{"compound": "Hf_Si defect 4.6 Å beneath the Si/Ti-terminated (131) surface of C54 TiSi2", "system": "axes a < b < c", "method": "r2SCAN+rVV10 on rescaled rev-vdW-DF2 geometries", "remark": "the same calculation in rev-vdW-DF2 missed its lab check on pure metals", "formation energy of substitutional Hf on the Si site (referenced to the elemental solids) [eV]": 1.26}